| formula | space group | functional | result | experiment |
|---|---|---|---|---|
| In2Ge2O7 (110) surface | #227 | r²SCAN | surface energy 1.3 J/m2 | - |
| CuAu-ordered CuInS2 | - | Boltzmann equation in r2SCAN | share of the lattice thermal conductivity that is tunnelling between modes at 300 K by the Boltzmann equation in r2SCAN 0.68 %; ratio of the best direction's lattice thermal conductivity to the worst's at 300 K by the Boltzmann equation in r2SCAN 1.17; lattice thermal conductivity in its worst direction at 300 K by the Boltzmann equation in r2SCAN 8.53 W/(m K); mean width of the phonons, as a share of their frequency, at 300 K by the Boltzmann equation in r2SCAN 1.80 %; mean lattice thermal conductivity in r2SCAN at 300 K 9.5 W/(m K) | CuInS2 (chalcopyrite, I-42d): thermal conductivity = 0.037 W/(cm K) |
| Cr3AlC2 | #194 | r²SCAN | largest atomic moment 1.80 μB; magnetisation 0.42 T; size of the spin polarisation at Fermi level 8 %; lead of parallel spins over the best other order -30 meV per magnetic atom | - |
| YRh3P | #107 | r²SCAN | resistivity at 300 K of a square wire 8 nm wide in r2SCAN, with any correction for spin-orbit coupling 43.1 μΩ cm; Drude lifetime of the electrons at 300 K in r2SCAN, with any correction for spin-orbit coupling 14.6 fs; phonon-limited resistivity at 77 K by Ziman's formula in r2SCAN, with any correction for spin-orbit coupling 4.35 μΩ cm; plasma energy in r2SCAN, with any correction for spin-orbit coupling 3.56 eV; rise of the phonon-limited resistivity with temperature at 300 K in r2SCAN, with any correction for spin-orbit coupling 0.364 % per K; ratio of the highest to the lowest resistivity by direction in r2SCAN, with any correction for spin-orbit coupling 1.02 | - |